Within transition-state theory on RPBE with rev-vdW-DF2's prefactor, Pt/β-Mo2N(001) (single adatom, clean surface) (remark: the same calculation in r2SCAN+rVV10 missed its lab check on barriers) is found to have a rate constant k_hop(25 °C) per path, easiest direction of 4.1e-15 s⁻¹, a rate constant k_hop(100 °C) per path, easiest direction of 1e-09 s⁻¹, a rate constant k_hop(250 °C) per path, easiest direction of 0.0015 s⁻¹ and a rate constant k_hop(400 °C) per path, easiest direction of 3.9 s⁻¹. the reaction CH3C(O)NCH2* + O* → CH3C(O)NCH* + OH* on Rh(111) was studied in RPBE//rev-vdW-DF2 (remark: not checked against measurements), where its reaction energy relative to isolated adsorbed species, without coadsorbate interactions equals 0.45 eV. An O atom (bonded to H and C; donating an H bond to O) of intact adsorbed acetic acid on dehydrated amorphous SiO2 surface exposing strained silicon atoms and bearing 1.4 free OH groups per square nanometer (adsorbate coverage of 0.69 per nm²) was studied in PBEsol ΔSCF on r2SCAN+rVV10 geometries (remark: its lab check passed, but had no case like this; one small patch, and a learned potential made the glass; the surface is metastable, as it has a lower form; at best metastable, as a reacted form is lower), where its O 1s core-electron binding energy (CEBE) from the adsorbate-free substrate's vacuum level on a scale anchored to one measured line equals 540.27 eV and its O 1s BE shift from the substrate signal equals 2.10 eV. Within r2SCAN, an O atom (bonded to 1 In, 1 Ga and 1 Zn at 1.88 to 2.15 Å) in a-InGaZnO (In:Ga:Zn = 5:1:6) (quenched, defect-free, sample ID 4) (remark: such values missed their lab check; a learned potential made the glass; the sign means little, as η is near 1) is found to have a ¹⁷O quadrupole coupling C_Q (eQV_zz/h) of 4.59 MHz and an electric-field-gradient (EFG) asymmetry η of 0.95. Within r2SCAN+rVV10, the reaction Hf-O + NH3 → Hf-NH2 + H-O of one molecule with one Hf-O bond in non-crystalline HfSiO4 (single representative site, r(Hf–O) = 2.11 Å, 6 O on the attacked Hf, 1 Si + 2 Hf on the leaving O, angles to the bond 92°/135°) (remark: a learned potential made the glass; the attacked bond doesn't fully break) is found to have a computed Γ-point band gap of the cell at the transition state of 4.36 eV and a computed HOMO–LUMO gap of the product cell at Γ of 4.45 eV. Within LAK, CaPdIn2 (space group Cmcm) (r2SCAN structure, axes a < c < b) is found to have a Sharvin conductance per unit area through the (001) plane of 0.546 ×10¹⁵ S/m², a Sharvin conductance per unit area through the (100) plane of 0.476 ×10¹⁵ S/m², a Sharvin conductance per unit area through the (010) plane of 0.387 ×10¹⁵ S/m², a Sharvin conductance per unit area through the (110) plane of 0.469 ×10¹⁵ S/m², a Sharvin conductance per unit area through the (101) plane of 0.494 ×10¹⁵ S/m² and a Sharvin conductance per unit area through the (011) plane of 0.509 ×10¹⁵ S/m². Within ωB97M-V//ωB97X-D3(BJ), gaseous SiH2CH3 is found to have a ground-state multiplicity of 2. Within rev-vdW-DF2, a 6-layer stack of BN in Ab Bc Ab Bc Ab Bc stacking (stacking listed bottom to top, anions in uppercase) (remark: not checked against measurements) is found to have a mean on-site electrostatic potential of layer 2 with respect to that of layer 1 (layers labeled from the bottom) of 157.2 mV, a mean on-site electrostatic potential of layer 3 with respect to that of layer 2 (layers labeled from the bottom) of -128.7 mV, a mean on-site electrostatic potential of layer 4 with respect to that of layer 3 (layers labeled from the bottom) of 130.6 mV, a mean on-site electrostatic potential of layer 5 with respect to that of layer 4 (layers labeled from the bottom) of -132.1 mV and a mean on-site electrostatic potential of layer 6 with respect to that of layer 5 (layers labeled from the bottom) of 102.9 mV. Within HSE06 on r2SCAN geometries, an O atom (bonded to 1 In and 2 Ga; 3.59 Å from the defect) at interstitial H (charge +1; as a hydroxyl; nearest metals Ga at 2.4 Å, Ga at 2.4 Å, Ga at 2.7 Å, Ga at 2.8 Å and Ga at 3.0 Å) in amorphous In-Ga oxide (In:Ga = 1:2) (remark: such values missed their lab check; a learned potential made the glass; includes a lasting rearrangement of the glass) is found to have a ¹⁷O quadrupole coupling C_Q (eQV_zz/h) of 4.76 MHz. An N atom (bonded to 2 C and Si, and to Ru of the surface; one of 2 alike) of intact adsorbed SiMe2(NMe2)2 on bare Ru(0001) (coverage 0.99 per nm²) was studied in r2SCAN on r2SCAN+rVV10 geometries, where its Q_Bader of N (ground state) equals -1.43 e, its Bader atomic charge q(N) in the core-hole final state, hole charge counted equals -1.30 e and its adsorbate Bader electron gain in the core-hole state (overstates charge transfer) equals 0.49. Within r2SCAN, P on Si's site near the interface of HfO2/SiO2 on Si0.75Ge0.25(001) strained to Si (d = 3.1 Å into Si0.75Ge0.25, measured from interface 1 (SiO2 on the upper (001) face of Si0.75Ge0.25)) (remark: one site in one model; shallow levels aren't counted) is found to have a lowest-energy charge state over the entire Si0.75Ge0.25 bandgap of 1 e. an isolated neutral Cr–Tl atom pair (energies in the center-of-mass system, classical scattering by the repulsive branch of the lowest state identified) was studied in scalar-relativistic LDA (remark: not checked against measurements), where its diffusion cross-section Q⁽¹⁾ at E = 100 eV equals 4.75 Å², its diffusion cross-section Q⁽¹⁾ at E = 300 eV equals 2.92 Å², its diffusion cross-section Q⁽¹⁾ at E = 1000 eV equals 1.62 Å² and its diffusion cross-section Q⁽¹⁾ at E = 3000 eV equals 0.884 Å².